Computed values

cubic ordered Mg₀.₁₂₅Zn₀.₈₇₅Se [F4̄3m], Tiᵢ center, ordered compound, μi set to the pure elements by DFT-HSE06 (remark: a lower state may be missing; a hybrid suits this metal reservoir poorly; not checked against measurements) -> formation energy ΔEf with the Fermi level at the center of the bandgap 0.53 eV, equilibrium charge state for a mid-gap Fermi level 2 e, energy of formation for net charge +3 with the electron chemical potential at the VBM -2.21 eV, energy of formation for net charge +2 with the electron chemical potential at the VBM -1.97 eV, energy of formation for net charge +1 with the electron chemical potential at the VBM -0.31 eV
SiO₂/4H-SiC(112̄0), C atom (bonded to 4 Si at 1.85 to 1.94 Å; 2.9 Å from the defect's centre; 0.7 Å into the 4H-SiC from the interface) at an O vacancy (charge 0; 2.2 Å into the amorphous SiO2 from the interface) in a stack by r2SCAN ΔSCF on HSE06 geometries (remark: atoms' shifts narrowly missed their lab check; one small model of the interface) -> C 1s core-level shift relative to the same atom in the defect-free structure -0.02 eV
RuF₅* → RuF₄* + F* on CsCl-type RuSi(110), Ru/Si termination, 3.1 N(CH₃)₂ per nm² precoverage, supercell area of 0.97 nm² by RPBE//rev-vdW-DF2 (remark: the saddle has no imaginary mode on a rigid slab; the clean surface's value is doubtful) -> ΔEa,app (covered − clean), with gas-phase reference states -0.12 eV
O-site N near the a-SiO₂/a-InGaZnO₄ interface, 0.3 Å from interface 1 in a-SiO₂, coordinated by 1 In, 1 Si and 1 Zn by DFT-HSE06 (remark: one site in one model; this method missed its lab check) -> one third of the trace of the 14N hyperfine tensor A, atom with the most spin, charge state 0 30.3 MHz
dimerized Si₀.₅Ge₀.₅(100) with OH at the Si end and H at the Ge end of each dimer, on alternating sides of the row, etch step (*GeH)(*Si)2Si(OH) + HF(g) + HF(g) → (*GeH)(*Si)2SiF + HF(g) + H2O(g) (HF replacing OH, with a second HF as the proton's relay), initial d(Si–O) = 1.66 Å, d(Si–Si) = 2.35 and 2.36 Å, d(Si–Ge) = 2.47 Å at the reacting Si, 1.66 Å bond cleaved, 1.22 nm² supercell by transition-state theory on HSE06-D3(BJ)//r2SCAN+rVV10 with a ωB97M-V cluster correction (remark: r2SCAN+rVV10 missed its lab check on barriers; one random arrangement of the alloy) -> log10 of the rate constant in s⁻¹ for passage from the adsorbed state through the TS at 25 °C -4.8, log10 of the rate constant in s⁻¹ for passage from the adsorbed state through the TS at 250 °C 2.2, log10 of the rate constant in s⁻¹ for passage from the adsorbed state through the TS at 600 °C 5.9
amorphous oxide with a metal composition of In:Ga:Zn = 1:1:2, O atom (bonded to 2 In and 1 Ga; 2.89 Å from the defect) at an O vacancy with one H 2.4 Å away (charge -1; as H on metal; the missing O was bonded to 1 In, 1 Ga and 2 Zn; the metals nearest to the vacant site are Zn at 1.5 Å, Zn at 1.6 Å, In at 2.0 Å, Ga at 3.0 Å and Ga at 3.6 Å) by HSE06 on r2SCAN geometries (remark: such values missed their lab check; a learned potential made the glass; it may ionize in a larger cell; metals trap two of the electrons, and in HSE06 such forms are almost never as stable as charge +1; includes a lasting rearrangement of the glass; the sign means little, as η is near 1) -> ¹⁷O QCC (C_Q) 4.55 MHz
hydroxylated hexagonal La2O3(0001), with 10.0 OH per nm², band of the bend of OH bonded to three La (mixed with the bend of OH bonded to Hf and two La; the 3rd highest in wavenumber of 4 such; 6 modes per cell) at the reacting site before the step O-H* + O-HfCl3* → (O)2HfCl2* + HCl (earlier: HfCl4 binds at O-H and loses Cl as HCl), 1.2 nm² cell by DFT-PBEsol (remark: not checked against measurements; one of several forms of this termination) -> infrared intensity per cell for polarization perpendicular to the surface 12 km/mol
pristine Cu₂O(111), N atom (bonded to 2 C and Si, and to Cu of the surface) of intact adsorbed SiMe3(NMe2), adsorbate coverage of 0.81 per nm² by r2SCAN+rVV10 (remark: another termination may be more stable; the surface is metastable, as it has a lower form) -> interatomic distance between bonded N and C atoms 1.49 Å, interatomic distance between bonded N and Si atoms 1.84 Å, bond length between adsorbate N and surface Cu 1.97 Å, height h above the top non-H atom of the adsorbate-free slab 1.7 Å
hexagonal Os [P6₃/mmc], vacancy-mediated migration of In, replacing osmium, with an osmium-site vacancy as its partner by DFT-r2SCAN (remark: not checked against measurements) -> Em in the (001) plane 3.33 eV, upper bound on the 3D migration barrier 3.49 eV, maximum saddle-point energy of the dopant-moving jumps, with the lowest dopant–vacancy pair as zero 1.15 eV, solute–vacancy binding energy (positive = attractive) 0.78 eV
additional O adatom on Mo(321) already carrying 13.2 O atoms/nm², supercell area of 1.67 nm² by optB88-vdW//rev-vdW-DF2 (remark: the same calculation in rev-vdW-DF2 missed its lab check on clean surfaces; the layer rearranges into a lower form than its reference) -> formation energy ΔEf with respect to gaseous H₂O and H₂ -1.94 eV
cubic Cu [Fm3̄m], substitutional Co-F pair (both on Cu sites), 108-atom host supercell by DFT-r2SCAN -> Co–F interatomic distance (most energetically favourable geometry identified) 2.09 Å
surface reaction BH₃_ads → BH₂_ads + H_ads on Ir(211) with 14.6 × 10¹⁴ cm⁻² of preadsorbed F, supercell area of 1.09 nm² by r2SCAN+rVV10//rev-vdW-DF2 (remark: the same calculation in rev-vdW-DF2 missed its lab check on clean surfaces' barriers; the layer rearranges into a higher form than its reference, and a lower one may exist; the layer has a lower arrangement that the search missed; the barrier may be far too high, as the path may not begin at the reactant's lowest pose; the saddle has no imaginary mode on a rigid slab; the saddle is mainly another motion than the bond's breaking) -> activation barrier relative to the adsorbed reactant 0.34 eV
surface reaction AlH₂I* → AlH₂* + I* on aluminum-terminated D023-ZrAl₃(110) by rev-vdW-DF2 (remark: this method missed its lab check) -> activation barrier relative to the adsorbed reactant 0.14 eV, saddle-point energy with respect to the gaseous reactant -2.18 eV
wurtzite GaN [P6₃mc], B_Ga–Ca_Ga, charge 0, spin 1/2, about Cs symmetry, nucleus: N with 4 Ga at 1.94 to 1.95 Å, 2.99 Å from the atom with the most spin, mean of 2 alike by DFT-HSE06 (remark: the sign means little, as η is near 1) -> ¹⁴N quadrupole coupling constant e²qQ/h -0.12 MHz, EFG asymmetry (Vxx − Vyy)/Vzz 0.92
orthorhombic Nb₇B₄C₄ [Immm], r²SCAN geometry, a < b < c setting by r2SCAN + spin-orbit coupling -> resistivity–mean free path product for transport along a, constant-λ approximation 14.0 ×10⁻¹⁶ Ω m², ρ₀λ product along b (constant mean free path approximation) 16.8 ×10⁻¹⁶ Ω m², ρ₀λ product along c (constant mean free path approximation) 61.1 ×10⁻¹⁶ Ω m², resistivity times electron mean free path (same λ for all states, from the directional mean of the conductivity) 20.4 ×10⁻¹⁶ Ω m²
amorphous In-Ga-Zn oxide (In:Ga:Zn = 3:2:1), Ga atom (with a share of the trapped electrons; neighbours O at 1.83, 1.89 and 1.91 Å; nearest metal Ga at 2.44 Å; 1.66 Å from the defect) at an O vacancy (charge 0; the missing O was bonded to 2 In and 2 Ga; nearest metals Ga at 1.7 Å, Ga at 1.8 Å, In at 2.0 Å, In at 2.4 Å and In at 3.5 Å) by LAK on r2SCAN geometries (remark: such values missed their lab check; a learned potential made the glass; includes a lasting rearrangement of the glass) -> C_Q (e²qQ/h) of ⁷¹Ga 21.3 MHz, electric-field-gradient (EFG) asymmetry η 0.28
monoclinic ZrO₂, space group P21/c, with Ge on 3.12% and Ce on 3.12% of cation sites, 0 GPa, Zr₃₀GeCeO₆₄ quasirandom supercell, single configuration by DFT-HSE06 (remark: not checked against measurements) -> shortest axis of the pseudocubic unit cell 5.154 Å, intermediate pseudocubic lattice parameter 5.176 Å, long-axis lattice parameter of the pseudocubic cell 5.356 Å
bond scission step Co(CH₂CHCH₂)(CO)₃* → Co(CH₂CHCH)(CO)₃* + H* on the Co/Si-terminated (100) facet of CoSi at an initial coverage of 6.4 Cl* per nm², supercell area of 1.56 nm² by harmonic transition-state theory on RPBE//rev-vdW-DF2 (remark: the surface itself rearranges; the layer rearranges into a higher form than its reference, and a lower one may exist; the barrier may be too high, as the path starts above the reactants' lowest state; may be too fast, as any rise to the separated fragments isn't counted; the reactant is unbound in this method, so this means little) -> log₁₀ of the forward rate constant kf (s⁻¹) at 200 °C 12.0, log₁₀ of the forward rate constant kf (s⁻¹) at 300 °C 12.5, log₁₀ of the forward rate constant kf (s⁻¹) at 400 °C 12.9
Rh(111) surface carrying 5.4 adsorbed bromine atoms per nm², with no termination before adsorption, reaction Br(g) → Br(surface), 0.75 nm² supercell by rev-vdW-DF2//r2SCAN+rVV10 (remark: r2SCAN+rVV10 missed its lab check; r2SCAN+rVV10's magnetism here may be an artefact) -> integral reaction energy at this coverage, averaged from zero coverage -3.32 eV
nitrogen vacancy with an added hydrogen atom near the interface of Al₂SiO₅ deposited on GaN(0001), 1.5 Å from the Al₂SiO₅/Ga-face GaN(0001) interface (interface 1), on the GaN side by TASK (remark: one site in one model; one charge is only metastable; includes a wider rearrangement of the stack; its depth differs with its charge; the same calculation in HSE06 missed its lab check) -> (-1/-2) charge transition level above the VBM of GaN 3.50 eV
formation of neutral [Au(C₆H₄N₃)(H₂O)] and H⁺ from the [Au(C₆H₅N₃)(H₂O)]⁺ cation in water, ligand, in any protonation state: benzotriazole by PBE0-D3(BJ)/SMD//B3LYP-D4 with 12 explicit outer waters (remark: the same calculation in ωB97M-V/SMD missed its lab check; the method's mean absolute error on like measurements is 2.2 log units) -> acid ionization constant (pK_a) at 25 °C 2.8
SrO-ended tetragonal SrTiO₃(001) after HF adsorption at 7.4 per nm² on the bare surface, removal of one surface atom as TiF4(g), 1.21 nm² supercell by RPBE//r2SCAN+rVV10 (remark: not checked against measurements; a rebuilt layer, which a real surface needn't reach; an upper bound) -> E_removal (easiest site found, any ligands from the surface) 3.81 eV
α-cristobalite SiO₂(101) with single silanols (one OH per surface Si) at 4.9 per nm², reaction O-SiHMe2* + O3 → O-SiHMe(OOOMe)* (oxidant's insertion; following O-H* + SiH2Me2 → O-SiHMe2* + H2; the grafted Si is bonded to one O of the surface), 1.63 nm² supercell by ωB97M-V//r2SCAN+rVV10 (remark: not checked against measurements; other bonds change too) -> reaction energy ΔE, separated reactants → product -3.33 eV
H/Si(110) at a coverage of one H on every top-layer Si atom, etch step H2O2(g) → H2O (near the surface, with no covalent bond to it) + O (on the site's own Si and its neighbour H), with the surface's Si-H (the named bond) parted (the first reaction of H2O2 near the Si-H end group's bond of (*Si)(*SiH)2SiH), cell area 1.25 nm² by transition-state theory on r2SCAN+rVV10 (remark: this method missed its lab check on barriers; another bond may react more easily) -> log₁₀ of the barrier-crossing rate (s⁻¹ per free site) from the gas phase at 25 °C and 1 Torr -5.9, log₁₀ of the barrier-crossing rate (s⁻¹ per free site) from the gas phase at 250 °C and 1 Torr -2.0, log₁₀ of the barrier-crossing rate (s⁻¹ per free site) from the gas phase at 600 °C and 1 Torr 0.4, log10 of the rate constant in s⁻¹ for passage from the adsorbed state through the TS at 25 °C 0.0, log10 of the rate constant in s⁻¹ for passage from the adsorbed state through the TS at 250 °C 5.1